A surface O atom (bonded to 2 Zr, and to O of the adsorbate; 0.3 Å below the adsorbate-free surface's top heavy atom) beside adsorbed atomic O on hydroxylated monoclinic ZrO2(-111) surface (4.5 bridging OH/nm²) (coverage 0.75 per nm²) was studied in r2SCAN ΔSCF on r2SCAN+rVV10 geometries (remark: its lab check passed, but had no case like this; a bond of the surface opens; less sure, as electrons probably drifted into a level that the hole pulls down), where its binding energy E_b of the oxygen 1s level with respect to the vacuum level of the surface without adsorbates (calibrated to one measured line) equals 536.58 eV, its O 1s relative binding energy (substrate line set to zero) equals 1.92 eV and its ΔBE_final(O 1s) vs. substrate peak equals 0.17 eV. The 10 non-hydroxyl O atoms (those within 4 Å of the defect) at interstitial H (charge -1; as a hydroxyl; nearest metals Ga at 2.6 Å, Ga at 2.6 Å, In at 2.6 Å, Ga at 2.6 Å and In at 2.7 Å) in a-InGaZnO (In:Ga:Zn = 3:2:1) was studied in r2SCAN (remark: not checked against measurements; a learned potential made the glass; it may ionize in a larger cell; metals trap two of the electrons, and in HSE06 such forms are almost never as stable as charge +1; without the cell's charged background, about 0.2 eV higher per unit of positive charge), where its mean O 1s ΔBE (initial state, same atoms, defective minus defect-free) equals -0.05 eV. Within HSE06 ΔSCF on r2SCAN+rVV10 geometries, a surface Hf atom (bonded to 6 O, and to O of the adsorbate; 1.8 Å below the adsorbate-free surface's top heavy atom) beside the adsorbed product of the step O-SiH2(NHtBu)* + H2O → O-SiH2(OH)* + tBuNH2 (earlier: SiH2(NHtBu)2 binds at O-H and loses NHtBu as tBuNH2) on hydroxylated monoclinic HfO2(-111), with 2.3 terminal OH and 2.3 bridging OH per nm² (coverage 0.76 per nm²) (remark: its lab check passed, but had no case like this; its calibration, in a metal, may not carry over; the product may have lower forms; less sure for a transition metal in a compound) is found to have a binding energy E_b of the hafnium 4f7/2 level with respect to the vacuum level of the surface without adsorbates (calibrated to one measured line) of 21.48 eV. A surface Ga atom (bonded to 3 N, and to N of the adsorbate; 1.8 Å below the adsorbate-free surface's top heavy atom) beside the adsorbed product of the step NH2* + N2H4 → NHNH2* + NH3 on (10-10)-oriented GaN whose outermost Ga atoms each carry one NH2 and whose outermost N atoms each carry one H (coverage 1.01 per nm²) was studied in HSE06 ΔSCF on r2SCAN+rVV10 geometries (remark: its lab check passed, but had no case like this; its calibration, in a metal, may not carry over; the product may have lower forms), where its binding energy E_b of the gallium 2p3/2 level with respect to the vacuum level of the surface without adsorbates (calibrated to one measured line) equals 1121.20 eV. C diffusion along the coincidence interface between Cu (111) and Mo (110) (matched at 10:8 surface cells, rotated by 5.3°, Mo strained by 0.3% and -1.7%) was studied in r2SCAN (remark: this method missed its lab check; an idealized interface), where its segregation energy, E_seg, with respect to the most stable bulk site in Cu (negative for attraction) equals -1.99 eV. Within DD-PBE0 on HSE06 geometries, the Mo_i defect in 4H-carborundum [P63mc, #186] (4H polytype, charge +2, spin 1, about Cs symmetry, nucleus: Si with 4 C at 1.77 to 2.07 Å and 1 Mo at 2.20 Å, 2.2 Å from the atom with the most spin) (remark: the ground state is unsure) is found to have a N↑ − N↓ in the atom's Voronoi cell of 0.024 electrons. An O vacancy (charge +1; the missing O was bonded to 2 Ga and 2 Zn; nearest metals Zn at 1.8 Å, Zn at 1.8 Å, Ga at 2.1 Å, Ga at 2.4 Å and Ga at 3.5 Å) in Ga-Zn-O in the amorphous phase (Ga:Zn at. ratio 2:1) was studied in r2SCAN (remark: not checked against measurements; a learned potential made the glass; this form is never the stable one in HSE06), where its standard deviation of the full EPR spectrum due to In, Ga and H hyperfine splittings equals 4.7 mT, its root-mean-square width of the entire electron spin resonance spectrum arising from indium, gallium and hydrogen hyperfine interactions (neglecting the nucleus that broadens it most) equals 3.9 mT and its fractional spin participation ratio in a supercell of approximately 170 atoms equals 0.051. An F atom (in F2Si; bonded to Si; one of 2 alike) of the adsorbed product of the step O-H* + O-SiF3* → (O)2SiF2* + HF (earlier: SiF4 binds at O-H and loses F as HF) on amorphous SiO2 surface at a coverage of 4.1 OH per nm² (coverage 0.69 per nm²) was studied in r2SCAN ΔSCF on r2SCAN+rVV10 geometries (remark: its lab check passed, but had no case like this; one small patch, and a learned potential made the glass; the surface is metastable, as it has a lower form; the product may have lower forms), where its binding energy E_b of the fluorine 1s level with respect to the vacuum level of the surface without adsorbates (calibrated to one measured line) equals 693.30 eV. An O atom (of a hydroxyl; neighbours Ga at 1.83 Å (which has 4 O), In at 2.19 Å (6 O); H at 0.974 Å; 0.97 Å from the defect) at interstitial H (charge -1; as a hydroxyl; nearest metals Ga at 2.5 Å, In at 2.7 Å, Ga at 2.8 Å, Ga at 3.0 Å and In at 3.1 Å) in In-Ga-O in the amorphous phase (In:Ga at. ratio 1:2) was studied in r2SCAN (remark: not checked against measurements; a learned potential made the glass; metals trap two of the electrons, and in HSE06 such forms are almost never as stable as charge +1; without the cell's charged background, about 0.2 eV higher per unit of positive charge; with the core hole its sign may differ), where its O 1s binding energy shift in the initial-state approximation, relative to the O mean in the pristine film equals 0.35 eV and its initial-state ΔBE(O 1s) vs. the same atom without the defect equals 0.57 eV. Within transition-state theory on HSE06-D3(BJ)//r2SCAN+rVV10 with a CCSD(T) cluster correction, the etch step (*Si)3Si(OCH3) + HF(g) → (*Si)2SiF(OCH3) + *SiH (HF breaking the Si-Si back bond) on (111)-oriented silicon in which every top surface atom carries one H atom (1.15 nm² cell) (remark: r2SCAN+rVV10 missed its lab check on barriers) is found to have a log10 reaction rate (s⁻¹ per free site, from gas, 1 Torr, 25 °C) of -28.1, a log10 reaction rate (s⁻¹ per free site, from gas, 1 Torr, 250 °C) of -14.8, a log10 reaction rate (s⁻¹ per free site, from gas, 1 Torr, 600 °C) of -7.6, a common logarithm of the rate coefficient in s⁻¹ for crossing the barrier from the adsorbed state at 25 °C of -23.8, a common logarithm of the rate coefficient in s⁻¹ for crossing the barrier from the adsorbed state at 250 °C of -8.3 and a common logarithm of the rate coefficient in s⁻¹ for crossing the barrier from the adsorbed state at 600 °C of 0.1. An O atom (bonded to 3 In and 1 Zn; 2.79 Å from the defect) at interstitial H (charge +1; as a hydroxyl; nearest metals Zn at 2.3 Å, Zn at 2.4 Å, Zn at 2.6 Å, In at 2.8 Å and Zn at 3.0 Å) in a-InGaZnO (In:Ga:Zn = 5:1:3) was studied in HSE06 on r2SCAN geometries (remark: such values missed their lab check; a learned potential made the glass), where its ¹⁷O NMR quadrupolar coupling parameter C_Q equals 1.90 MHz. The Pd_Mo defect in rhombohedral moly disulfide was studied in DD-RSH-CAM, where its highest thermodynamically stable charge state equals 0.00 e. Within binary-encounter-Bethe (BEB) theory on Hartree-Fock orbitals with an ωB97M-V threshold, gaseous MoF5(NiPr2) (name: (diisopropylamido)pentafluoromolybdenum) (remark: not checked against measurements) is found to have a total ionization cross section at an incident electron energy of 70 eV of 22.5 Å², a total ionization cross section at an incident electron energy of 100 eV of 23.3 Å², a total ionization cross section at an incident electron energy of 200 eV of 20.2 Å², a total ionization cross section at an incident electron energy of 500 eV of 12.7 Å² and a total ionization cross section at an incident electron energy of 1000 eV of 7.96 Å². AlAs [F-43m] (in compression along [111], other stresses relaxed) was studied in r2SCAN, where its minimum Christoffel stiffness over all directions and polarizations (12% strain in compression) equals 22.4 GPa and its minimum Christoffel stiffness over all directions and polarizations (18% strain in compression) equals 12.7 GPa. Within r2SCAN, Y migration by the vacancy mechanism in IrAl [Pm-3m] (on Ir's site, paired with a vacancy of Ir) is found to have a Bader charge of Y in the lowest-energy configuration of 1.41 e, an Y magnetic moment in the lowest-energy configuration of 0 Bohr magnetons, a ΔV_rel (ground state) of 8.5 Å³, a closest Y-Al contact in the lowest-energy structure of 2.72 Å and a closest Y-Ir contact in the lowest-energy structure of 2.85 Å. Interstitial F in galena (PbS) [Fm-3m] was studied in r2SCAN+rVV10 with HSE06 band edges (remark: a lower state may be missing; this method missed its lab check), where its highest thermodynamically stable charge state equals 0.00 e and its lowest stable charge state equals -1 e.